Q: What does r²SCAN give for Al_Ga close to the interface of the a-SiO₂/a-InGaZnO₄ heterostructure, model no. 2 (depth in a-InGaZnO₄ = 6.4 Å, relative to interface 1) (remark: one site in one model; shallow levels aren't counted)?
A: The stable charge across the gap of amorphous InGaZnO4 is 0.00 e.

Q: What does r²SCAN give for oxygen vacancy with 2 incorporated fluorine atoms near the interface of amorphous Al₂O₃ on amorphous InGaZnO₄ (depth in a-Al₂O₃ = 5.1 Å, relative to interface 2) (remark: one site in one model; shallow levels aren't counted)?
A: The stable charge across the gap of amorphous InGaZnO4 is 0.00 e.